Calculated properties

compound & symmetry & method & net magnetization [μB per atom] \\
\hline
La3As4 & I4/mmm & r2SCAN+rVV10 & 0.00 \\
GaIr$_3$Mn$_4$ & I$\bar{4}$m2 & r2SCAN & 0.00 \\
AgFeBr4 & P-42c & r2SCAN+U+rVV10 & 0.00 \\
Ni$_3$C$_2$ & P$\bar{3}$m1 & r2SCAN & 0.00 \\
V$_2$ScGe & P4/mmm & r2SCAN & 0.00 \\
BiTi$_2$CsTe & I4mm & r2SCAN & 0.00 \\
Y3RuSb4 & Pbcm & r2SCAN+rVV10 & 0.00 \\
GaIn$_2$CuO$_5$ & C2/m & r2SCAN & 0.00 \\
Nb$_2$GaAgS$_5$ & P3m1 & r2SCAN+rVV10 & 0.00 \\
MoNb$_4$N$_3$ & I4mm & r2SCAN & 0.00 \\
TaCa$_2$Te$_4$ & Immm & r2SCAN & 0.00 \\
BaS3 & P4bm & HSEsol & 0.00 \\
CrAuF$_3$ & P4/mmm & r2SCAN+U & 0.00 \\
Ni$_2$TaTe$_2$ & Pnma & r2SCAN+rVV10 & 0.00 \\
BiFe & P4/nmm & r2SCAN+rVV10 & 0.00 \\
Mg$_{19}$C$_3$N$_7$S$_2$I & P6$_3$/mmc & r2SCAN & 0.00 \\